Calculated properties

Task: estimate the DFT (r2SCAN) result for Ba4Sm4Zn3PtO15 (P63mc) (remark: 4f levels left out).
Answer: calculated minimum direct band gap 3.04 eV, bandgap calculated with spin–orbit coupling (SOC) 2.84 eV and calculated lowest direct energy gap with spin–orbit effects 2.89 eV

Task: estimate the GW (G0W0 from r2SCAN) result for 9R-barium manganite.
Answer: calculated minimum direct band gap 3.55 eV, bandgap calculated with spin–orbit coupling (SOC) 3.51 eV, quasiparticle weight at the valence band maximum 0.70 and quasiparticle residue at the bottom of the conduction band 0.71

Q: What does hybrid DFT (HSE06) give for HfP$_2$Se$_6$ (R3)?
A: The calculated minimum direct band gap is 2.45 eV, the bandgap calculated with spin–orbit coupling (SOC) is 2.35 eV and the calculated lowest direct energy gap with spin–orbit effects is 2.39 eV.

Task: estimate the hybrid DFT (HSE06) result for NaCoPO$_4$ (sodium cobalt phosphate) (P2$_1$/c).
Answer: calculated minimum direct band gap 5.05 eV

Q: What does r2SCAN+rVV10 give for Na3Sr3AlSb4 (P63mc)?
A: The calculated minimum direct band gap is 0.90 eV and the bandgap calculated with spin–orbit coupling (SOC) is 0.79 eV.

Task: estimate the hybrid DFT (HSE06) result for potassium terbium yttrium selenide (K$_2$TbYSe$_4$) (P2/m) (remark: 4f levels left out).
Answer: calculated minimum direct band gap 2.72 eV

Task: estimate the hybrid DFT (HSE06) result for Y$_3$ONSe$_2$ (C2/m).
Answer: calculated minimum direct band gap 3.04 eV and bandgap calculated with spin–orbit coupling (SOC) 3.01 eV

Task: estimate the hybrid DFT (HSE06) result for LiNiAcF6 (P312).
Answer: calculated minimum direct band gap 6.56 eV and bandgap calculated with spin–orbit coupling (SOC) 6.51 eV

Q: What does hybrid DFT (HSE06) give for lanthanum yttrium selenide (La$_3$YSe$_6$) (P2$_1$/c)?
A: The calculated minimum direct band gap is 2.94 eV and the bandgap calculated with spin–orbit coupling (SOC) is 2.58 eV.

Task: estimate the r2SCAN+rVV10 result for sodium silver sulfide (NaAgS$_5$) (P2/c).
Answer: calculated minimum direct band gap 1.51 eV

Task: estimate the hybrid DFT (HSE06) result for potassium zinc nickel fluoride (K$_2$ZnNiF$_6$) (Fm-3m).
Answer: calculated minimum direct band gap 6.21 eV

Q: What does hybrid DFT (HSE06) give for Sr$_3$AsN (Pm-3m)?
A: The calculated minimum direct band gap is 1.22 eV and the bandgap calculated with spin–orbit coupling (SOC) is 1.21 eV.

Task: estimate the r2SCAN+U result for MgNi$_2$TeO$_6$ (P2$_1$/c).
Answer: calculated minimum direct band gap 3.05 eV and bandgap calculated with spin–orbit coupling (SOC) 3.03 eV

Task: estimate the hybrid DFT (HSE06) result for ZnInAlF6 (Imma).
Answer: calculated minimum direct band gap 5.10 eV and bandgap calculated with spin–orbit coupling (SOC) 4.98 eV

Q: What does hybrid DFT (HSE06) give for sodium nickel chloride (Na$_2$Ni$_3$Cl$_8$) (R-3m)?
A: The calculated minimum direct band gap is 4.38 eV.

Q: What does hybrid DFT (HSE06) give for Y(OH)$_2$I (P2$_1$/m)?
A: The calculated minimum direct band gap is 3.61 eV, the bandgap calculated with spin–orbit coupling (SOC) is 3.39 eV and the calculated lowest direct energy gap with spin–orbit effects is 3.39 eV.

Task: estimate the hybrid DFT (HSE06) result for potassium sodium uranium selenide (K$_3$NaU$_2$Se$_6$) (C2/m).
Answer: calculated minimum direct band gap 2.16 eV

Q: What does hybrid DFT (HSE06) give for CdSnSbP (Cc)?
A: The calculated minimum direct band gap is 0.59 eV, the bandgap calculated with spin–orbit coupling (SOC) is 0.51 eV and the calculated lowest direct energy gap with spin–orbit effects is 0.51 eV.

Q: What does hybrid DFT (HSE06) give for Ba(SH)I (P63mc)?
A: The calculated minimum direct band gap is 4.92 eV, the bandgap calculated with spin–orbit coupling (SOC) is 4.61 eV and the calculated lowest direct energy gap with spin–orbit effects is 4.80 eV.

Q: What does r2SCAN+rVV10 give for C$_8$H$_9$I$_3$O$_2$Te (P-1)?
A: The calculated minimum direct band gap is 1.89 eV and the bandgap calculated with spin–orbit coupling (SOC) is 1.63 eV.

Task: estimate the hybrid DFT (HSE06) result for LiReO$_4$ (lithium perrhenate) (P-1).
Answer: calculated minimum direct band gap 5.74 eV, bandgap calculated with spin–orbit coupling (SOC) 5.71 eV and calculated lowest direct energy gap with spin–orbit effects 5.71 eV

Task: estimate the r2SCAN+rVV10 result for Ag$_8$Se$_6$S (Pm-3).
Answer: calculated minimum direct band gap 0.20 eV

Task: estimate the hybrid DFT (HSE06) result for CrHBr$_4$ (C2/c).
Answer: calculated minimum direct band gap 2.97 eV

Task: estimate the DFT (r2SCAN) result for yttrium iron aluminum sulfide (Y$_3$FeAlS$_7$) (P6$_3$).
Answer: calculated minimum direct band gap 0.90 eV

Q: What does hybrid DFT (HSE06) give for cesium praseodymium cadmium selenide (CsPrCdSe$_3$) (Cmcm) (remark: 4f levels left out)?
A: The calculated minimum direct band gap is 2.95 eV.

Q: What does hybrid DFT (HSE06) give for calcium silver zinc phosphide (Ca$_3$Ag$_2$Zn$_2$P$_4$) (P-3m1)?
A: The calculated minimum direct band gap is 0.09 eV, the bandgap calculated with spin–orbit coupling (SOC) is 0.08 eV and the calculated lowest direct energy gap with spin–orbit effects is 0.08 eV.

Task: estimate the hybrid DFT (HSE06) result for rubidium potassium uranium oxide (Rb$_2$KU$_2$O$_7$) (Cmcm).
Answer: calculated minimum direct band gap 2.84 eV

Task: estimate the hybrid DFT (HSE06) result for gadolinium yttrium vanadium oxide (GdYV$_2$O$_8$) (I-4m2).
Answer: calculated minimum direct band gap 4.47 eV

Q: What does hybrid DFT (HSE06) give for YUSe4 (C2/m)?
A: The calculated minimum direct band gap is 1.77 eV.

Q: What does hybrid DFT (HSE06) give for KAlTi2O6 (C2/c)?
A: The calculated minimum direct band gap is 5.06 eV and the bandgap calculated with spin–orbit coupling (SOC) is 5.03 eV.

Q: What does hybrid DFT (HSE06) give for ZnMnTeO$_6$ (P-31c)?
A: The calculated minimum direct band gap is 3.84 eV and the bandgap calculated with spin–orbit coupling (SOC) is 3.81 eV.

Q: What does hybrid DFT (HSE06) give for cerium aluminum americium oxide (CeAl$_2$AmO$_6$) (Imm2)?
A: The calculated minimum direct band gap is 1.98 eV.